## YPtGa (P-62m, no. 189), (10-10) facet, slab thickness = 12.6 Å
SevenNet-l3i5 (machine-learned potential) results
surface energy: 1.12 J/m²

## MoNiSi (F-43m, no. 216), (110) facet, slab thickness = 7.9 Å
PET-OMat-S (machine-learned potential) results
surface energy: 1.60 J/m²

## NiAs-type nickel(II) telluride, (10-10) facet, slab thickness = 6.9 Å
CHGNet 0.3.0 (machine-learned potential) results
surface energy: 0.33 J/m²

## TaGeSi (Fdd2, no. 43), (010) facet, slab thickness = 6.5 Å
DFT (LDA) results
surface energy: 2.26 J/m²

## fluorite-type cobalt disilicide, (111) facet, slab thickness = 9.2 Å
DFT (LDA) results
surface energy: 1.84 J/m²

## PdNi2 (I4/mmm, no. 139), (101) facet, slab thickness = 10.3 Å
DFT (LDA) results
remark: doubtful: it includes the strain energy of another functional's geometry
surface energy: 2.70 J/m²

## BaFe2S4 (I4/m, no. 87), (100) facet, slab thickness = 7.3 Å
RPBE results
remark: doubtful: it includes the strain energy of another functional's geometry
surface energy: -0.02 J/m²

## W2MoSi6 (Fmmm, no. 69), (010) facet, slab thickness = 7.9 Å
DFT-r2SCAN results
remark: doubtful: it includes the strain energy of another functional's geometry
surface energy: 2.52 J/m²

## Mn3Sn (P63/mmc), (0001) surface, 6.4 Å film
vdW-DF-C09 results
remark: doubtful: it includes the strain energy of another functional's geometry
surface energy: 2.25 J/m²

## Cd5S4Se (Imm2, no. 44), (100) facet, slab thickness = 4.2 Å
DFT-PBE results
remark: doubtful: it includes the strain energy of another functional's geometry
surface energy: 0.35 J/m²

## RhGe (Pnma), (001) surface, 9.7 Å film
DFT-r2SCAN results
remark: doubtful: it includes the strain energy of another functional's geometry
surface energy: 1.63 J/m²

## trigonal tellurium, (10-11) facet, slab thickness = 5.3 Å
PET-MAD-S 1.6 (machine-learned potential) results
surface energy: 0.48 J/m²

## Ba2N (dibarium nitride) (R-3m, no. 166), (11-20) facet, slab thickness = 5.9 Å
DFT-PBEsol results
surface energy: 0.40 J/m²

## Ga3AlN4 (Cm, no. 8), (010) facet, slab thickness = 4.7 Å
MACE-MPA-0+D3(BJ) (machine-learned potential) results
surface energy: 2.16 J/m²

## wurtzite cadmium(II) sulfide (P63mc, no. 186), (11-20) facet, slab thickness = 4.1 Å
PBEsol+D3 results
surface energy: 0.57 J/m²

## zinc-blende GaSb (F-43m), (110) surface, 13.0 Å film
SCAN results
remark: doubtful: it includes the strain energy of another functional's geometry
surface energy: 0.60 J/m²

## Al2CO (aluminum monoxycarbide) (P-6m2, no. 187), (11-20) facet, slab thickness = 6.9 Å
DFT-PBE results
remark: doubtful: it includes the strain energy of another functional's geometry
surface energy: 1.16 J/m²

## orthorhombic cesium lead tribromide, (010) facet, slab thickness = 6.8 Å
PBE+D3(BJ) results
remark: doubtful: it includes the strain energy of another functional's geometry
surface energy: 0.32 J/m²

## Al2O3 (aluminium oxide) (Pnnm, no. 58), (010) facet, slab thickness = 19.4 Å
DFT-PBE results
surface energy: 1.57 J/m²
measured: Al2O3 (phase not stated): mean surface energy = 0.905 J/m² (face)

## BiTaO4 (bismuth tantalate) (I41/amd, no. 141), (110) facet, slab thickness = 8.0 Å
DFT-PBE results
surface energy: 0.57 J/m²

## TiMoSi4 (P2/c), (001) surface, 5.9 Å film
DFT-PBEsol results
surface energy: 2.13 J/m²

## MgZnO2 (P3m1), (11-20) surface, 9.8 Å film
DFT-PBEsol results
surface energy: 1.23 J/m²

## Ag (elemental silver) (R-3m, no. 166), (11-20) facet, slab thickness = 7.1 Å
MEAM (force field) results
surface energy: 0.97 J/m²
measured: Ag (Fm-3m): mean surface energy = 1.14 J/m² (crystal-vapor)

## YIn2N3 (Immm, no. 71), (010) facet, slab thickness = 9.6 Å
SCAN results
remark: doubtful: it includes the strain energy of another functional's geometry
surface energy: 0.95 J/m²

## Ga2PAs (P3m1, no. 156), (11-20) facet, slab thickness = 7.8 Å
DFT-PBEsol results
surface energy: 0.66 J/m²

## Mo2AsP (Pmc21, no. 26), (010) facet, slab thickness = 6.4 Å
DFT (LDA) results
remark: doubtful: it includes the strain energy of another functional's geometry
surface energy: 2.63 J/m²

## LuGaO3 (C2/m, no. 12), (001) facet, slab thickness = 11.9 Å
DFT-PBEsol results
surface energy: 1.62 J/m²

## double perovskite La2CoRuO6, (010) facet, slab thickness = 8.6 Å
PET-OMat-S (machine-learned potential) results
surface energy: 1.06 J/m²

## PdBiSb (P-1, no. 2), (010) facet, slab thickness = 10.9 Å
PET-OMat-S (machine-learned potential) results
surface energy: 0.28 J/m²

## TiSiO4 (titanium orthosilicate) (Cmmm, no. 65), (100) facet, slab thickness = 12.5 Å
DFT-PBEsol results
surface energy: 0.79 J/m²

## FePdSi2 (P21, no. 4), (001) facet, slab thickness = 9.3 Å
DFT-r2SCAN results
remark: doubtful: it includes the strain energy of another functional's geometry
surface energy: 1.67 J/m²

## ZrTiGeSi3 (C2), (100) surface, 8.7 Å film
DFT-PBE results
surface energy: 1.47 J/m²